DFT results

[HSE03] aluminium niobate (AlNbO4) [P2/c], (001) surface, 7.3 Å film: ionization energy = 7.50 eV
[r2SCAN+D3(BJ)] InAl3P2As2 [Cm], (010) surface, 6.0 Å film: ionization energy = 5.63 eV
[r2SCAN+rVV10] PbCdSn2S4 [Pm], nanosheet, 1 layer (remark: doubtful): ionization energy = 3.51 eV
[HISS] Ga2AlN2P [Imm2], (100) surface, 6.8 Å film: ionization energy = 6.47 eV
[DFT-HSE06] LaAuS2(010) surface [C2/m], 6.9 Å film: ionization energy = 5.35 eV
[DFT-HSE06] In2GaAsSb2(100) surface [I-4m2], 4.4 Å film: ionization energy = 5.12 eV
[HSE06+D3] KPb2C2O6F [P63/mmc], sheet, 2 layers: ionization energy = 6.16 eV
[HSE06@PBE] KO3Br(11-20) surface [R3m], 8.9 Å film: ionization energy = 7.61 eV
[DFT (LDA)] Mg2Cd3Se2Te3(100) surface [Imm2], 4.5 Å film: ionization energy = 5.75 eV
[r2SCAN+D3(BJ)-ATM] Hf3PtSe8 [C2/m], nanosheet, 1 layer: ionization energy = 5.66 eV
[DFT (LDA)] Ca2Zn2SiGe(11-20) surface [P-6m2], 4.2 Å film: ionization energy = 3.50 eV
[DFT-HSE06] BeO [F-43m], (110) surface, 8.1 Å film: ionization energy = 8.38 eV
[HSE06@PBE] KHgSe, (001) thin film, about 7 Å thick (on the ordered crystal's own axes), with Rb for the outermost K: ionization energy = 3.18 eV
[r2SCAN+D3(BJ)] RhNbO4(010) surface [P2/c], 11.4 Å film: ionization energy = 6.77 eV
[DFT-HSE06] CoAlCl6, neutral Co vacancy (V_Co) in a sheet, 32-atom cell: ionization energy = 8.05 eV
[DFT-r2SCAN] In3Ga2PSb4(100) surface [Imm2], 4.4 Å film: ionization energy = 4.89 eV